{"compound": "Zr5Rh", "space_group": "P4/mmm", "method": "r²SCAN", "bulk modulus K [GPa]": 108}
{"compound": "KNaSi2O5", "space_group": "P21/c", "method": "r²SCAN", "bulk modulus K [GPa]": 45}
{"compound": "Sc2Zr3Ge4", "space_group": "P21/c", "method": "r²SCAN", "bulk modulus K [GPa]": 112}
{"compound": "SnSbP2", "space_group": "R-3m", "method": "r²SCAN", "bulk modulus K [GPa]": 80}